Calculated properties

With EAM (force field), we obtain for tetragonal AuTaZr<sub>2</sub> (space group P4/mmm) an arithmetic mean of the Voigt and Reuss shear moduli of 32.05 GPa, a modulus of elasticity (Hill average) of 88.79 GPa, a second-order elastic constant C<sub>11</sub> of 156.4 GPa, a second-order elastic constant C<sub>12</sub> of 109.7 GPa, a second-order elastic constant C<sub>13</sub> of 122.4 GPa and a second-order elastic constant C<sub>33</sub> of 138.8 GPa.
With rev-vdW-DF2, we obtain for Pb2Sn2TeSSe2 (space group Cm) (1 + 1 superlattice) (remark: doubtful) a harmonic mean of the directional hole effective masses of 0.174 m0.